Computed values

- CuInSe2, doped with 10^20.3 cm⁻³ Zn, grown at 950 °C with anion share 0.8 and copper share 0.8: VASP (PBEsol) (remark: a lower limit) decimal logarithm of the solubility in atoms per cubic centimetre 21.50